Calculations on gaseous MoH(C6H6)(SiH3)(CO)2 with ωB97X-D3(BJ) yield a dipole moment of 6.40 D.
With PBE0-D3(BJ), we obtain for gaseous [NiBr2]2 (remark: a ground state's spin is unsure) a dipole moment of 0.01 D, a HOMO energy of -8.33 eV, a theoretical HOMO-LUMO gap of 4.04 eV, a zero-point energy of 11.0 kJ/mol, a standard entropy at 298 K of 460 J/(mol K) and a harmonic wavenumber of the strongest infrared band of 339 cm-1.
Calculations on gaseous [ZnCl(OtBu)]2 with PBE0-D3(BJ) yield a dipole moment of 0.06 D, a HOMO energy of -8.04 eV, a theoretical HOMO-LUMO gap of 6.95 eV, a zero-point energy of 669.4 kJ/mol, a standard entropy at 298 K of 626 J/(mol K) and a harmonic wavenumber of the strongest infrared band of 967 cm-1.
Calculations on gaseous LaCl3(thf) (thf: tetrahydrofuran) with PBE0-D3(BJ) yield a dipole moment of 6.13 D, a HOMO energy of -8.34 eV, a theoretical HOMO-LUMO gap of 7.25 eV, a zero-point energy of 318.7 kJ/mol, a standard entropy at 298 K of 498 J/(mol K) and a harmonic wavenumber of the strongest infrared band of 308 cm-1.
With ωB97X-D3(BJ), we obtain for gaseous Si(CH3)2(OC6H5)(N(CH3)2) a dipole moment of 1.40 D.
Calculations on gaseous Mo(OSiH2OSiH2OH)(N(CH3)2)3 with ωB97X-D3(BJ) yield a dipole moment of 4.57 D.
With ωB97M-V without VV10//ωB97X-D3(BJ), we obtain for gaseous Ga(OiPr)2 (name: diisopropoxogallium) a dipole moment of 2.18 D.
With ωB97M-V without VV10//ωB97X-D3(BJ), we obtain for gaseous WS3 (name: tungsten trisulfide) a dipole moment of 3.30 D.
Calculations on gaseous CF3OCHF2 (name: difluoromethyl trifluoromethyl ether) with ωB97M-V without VV10//ωB97X-D3(BJ) yield a dipole moment of 1.30 D and a mean static electronic polarizability of 5.40 Å³.
Calculations on gaseous In(MeCp) (name: (methylcyclopentadienyl)indium) with ωB97M-V without VV10//ωB97X-D3(BJ) yield a dipole moment of 0.66 D.
Calculations on the Xe–Lu pair (neutral atoms, isolated) (lowest electronic state found, positive when Lu carries the partial positive charge) with scalar-relativistic r²SCAN yield a dipole moment (0.9 Å apart) of -1.91 D, a dipole moment (1 Å apart) of -1.73 D, a dipole moment (1.1 Å apart) of -2.26 D, a dipole moment (1.2 Å apart) of -1.45 D, a dipole moment (1.3 Å apart) of -0.78 D and a dipole moment (1.4 Å apart) of 0.15 D.
With rev-vdW-DF2, we obtain for gaseous GaC8H20N, the monomer of Ga2(NEt2)2(tBu)2H2 (from the crystal with space group P21/c, 2 formula units per primitive cell) a dipole moment of 0.84 D.
With PBE0-D3(BJ), we obtain for gaseous CH3NCNCH3 a dipole moment of 1.84 D, a HOMO energy of -7.25 eV, a theoretical HOMO-LUMO gap of 6.96 eV, a zero-point energy of 237.4 kJ/mol and a standard entropy at 298 K of 328 J/(mol K).
With scalar-relativistic r²SCAN, we obtain for an isolated pair of neutral Mo and Lu atoms (lowest electronic state found, positive if the Lu end is positive) a dipole moment (1.4 Å apart) of 0.28 D, a dipole moment (1.5 Å apart) of 0.71 D, a dipole moment (1.6 Å apart) of 1.12 D, a dipole moment (1.8 Å apart) of 0.40 D, a dipole moment (2 Å apart) of 0.54 D and a dipole moment (2.2 Å apart) of 0.59 D.
Calculations on gaseous SnH2Br2 (name: dibromodihydridotin) with ωB97M-V without VV10//ωB97X-D3(BJ) yield a dipole moment of 2.19 D.
Calculations on gaseous Si(SiH3) (name: (silyl)silicon) with ωB97M-V without VV10//ωB97X-D3(BJ) yield a dipole moment of 0.40 D.